Calculations on CoIr (#12) with PBE yield an avg. distance from Co to its 12 NNs of 2.625 Å and an avg. distance from Ir to its 12 NNs of 2.630 Å. Calculations on Nb3Co5Ni3 (Cm) with PBE yield an avg. distance from Co to its 12 NNs of 2.600 Å and an avg. distance from Ni to its 12 NNs of 2.605 Å. Calculations on PtFeCoNi₅ (#71) with PBEsol yield an avg. distance from Co to its 12 NNs of 2.510 Å.